DFT results

Task: estimate the transition-state theory on r2SCAN+rVV10 result for one H2O molecule in GeSe₂ in non-crystalline form (at one cell's bottleneck, in a ring of 10 Ge and 10 Se atoms, centred 2.46 Å from the nearest atom of the undisturbed glass, closest contact H to Se 2.33 Å) (remark: not checked against measurements; a learned potential made the glass; one of the path's saddles is unconfirmed, so the barrier may be too low; uncertain by an order of magnitude or more; a real film may be far more permeable).
Answer: base-10 logarithm of the gas permeability of that cell in mol/(m·s·Pa) at 200 °C in the dilute limit -14.5 and base-10 logarithm of the gas permeability of that cell in mol/(m·s·Pa) at 400 °C in the dilute limit -14.5

Q: What does transition-state theory on r2SCAN on r2SCAN+rVV10 geometries give for one NH3 molecule in GeS₂ in non-crystalline form (remark: not checked against measurements; a learned potential made the glass; uncertain by an order of magnitude or more; a real film may be far more permeable; in some cells one of the path's saddles is unconfirmed, so the barrier may be too low, or a lower path may be missing, or the barrier is only a lower bound for its path, or the top is approximate, as no saddle converged)?
A: The base-10 logarithm of the dilute-gas permeability P in mol/(m s Pa) at 200 °C, median across 5 cells is -18.1 and the base-10 logarithm of the dilute-gas permeability P in mol/(m s Pa) at 400 °C, median across 5 cells is -17.3.